First-principles data

Within r²SCAN+rVV10 with HSE06 band edges, orthorhombic Si2CN4(100) covered by SiO2(100) [P4_12_12] is found to have a valence-band offset (SiO2 minus Si2CN4) of -1.62 eV and a conduction-band offset (SiO2 minus Si2CN4) of 0.162 eV.
Within r²SCAN+rVV10, orthorhombic SrTa2O6(001) with a tetragonal ZnSiAs2(110) overlayer is found to have an interface separation energy of 0.628 J/m^2, a minimum distance across the interface d_min of 1.72 Å and an interface dipole potential of 1.22 eV.
Within r²SCAN+rVV10 with HSE06 band edges, Fm-3m AgBr(110) on C2221 BaNb2O6(021), fit 3 is found to have a valence-band offset (AgBr minus BaNb2O6) of 1.99 eV and a conduction-band offset (AgBr minus BaNb2O6) of -0.410 eV.
a Na3CuTa4O12(001) slab (space group Pm) was studied in r2SCAN, where its surface energy per unit area equals 1.2 J/m^2.
Within r²SCAN+rVV10, cubic VH2(110) with a monoclinic Pt5Se4(001) overlayer is found to have an interface separation energy of 1.76 J/m^2, a minimum distance across the interface d_min of 2.12 Å and a V_CPD of 1.61 eV.
Within r²SCAN+rVV10 with HSE06 band edges, tetragonal AgAlTe2(110) covered by cubic BaF2(110) is found to have a valence-band offset (BaF2 minus AgAlTe2) of -4.44 eV and a conduction-band offset (BaF2 minus AgAlTe2) of 2.43 eV.
Within r²SCAN+rVV10, SiO2(001) [P4_12_12] with a rhombohedral AlF3(01-12) overlayer is found to have a minimum distance across the interface d_min of 1.67 Å and an interface dipole potential of 1.02 eV.
monoclinic MoTe2(001)/cubic BeTe(110) was studied in r²SCAN+rVV10 with HSE06 band edges (remark: this method failed a lab check: a barrier's change between two metals on one substrate), where its n-type Schottky barrier equals 1.59 eV and its p-type Schottky barrier equals 0.795 eV.
orthorhombic Ag2O3(010) covered by trigonal Er2O2Se(0001) was studied in r²SCAN+rVV10 with HSE06 band edges (remark: 4f levels left out), where its valence-band offset (Er2O2Se minus Ag2O3) equals 1.05 eV and its conduction-band offset (Er2O2Se minus Ag2O3) equals 2.32 eV.
a CaErIr2(102) slab (space group P4/mmm) was studied in r2SCAN, where its surface energy per unit area equals 1.4 J/m^2.
Within r²SCAN+rVV10 with HSE06 band edges, cubic La2Zr2O7(110) covered by orthorhombic YAlO3(100), lattice match 2 is found to have a valence-band offset (YAlO3 minus La2Zr2O7) of -0.916 eV and a conduction-band offset (YAlO3 minus La2Zr2O7) of 0.893 eV.
Within r²SCAN+rVV10, the interface between W(110) and HfSiO4(101) (remark: this method failed a lab check: a work of adhesion's change between two substrates) is found to have a work of interfacial separation per unit area of 1.76 J/m^2, a work of adhesion (capped at twice the metal surface energy) of 1.76 J/m^2 and a contact angle of 123 °.